First-principles data

compound	system	functional	remark	Ga-F distance at the transition state (a bond that the reaction forms) [Å]	N-H distance at the transition state (a bond that the reaction forms) [Å]	scissile F–H bond length in the transition structure [Å]	transition-state N-Ga bond length, shorter of the two bonds broken [Å]	transition-state N-Ga bond length, longer of the two bonds broken [Å]
GaN(10-10), with one F on each top Ga and one H on each top N	etch step *Ga + *NH2 + HF(g) → *Ga-F + NH3(g) (HF turning NH2 into NH3; once the site has reacted with 1 HF), 0.99 nm² cell	r²SCAN+rVV10	the saddle covers only a later part of the step	2.85	1.67	0.97	1.98	3.43